First-principles data

With r2SCAN+rVV10, we obtain for elpasolite Cs$_2$EuF$_6$K (remark: the magnetic order is undecided) a max. atomic moment of 5.88 μ_B, a spontaneous magnetization of 0.33 T and an energy change from FM to the most stable non-FM ordering of 0.0 meV per magnetic atom.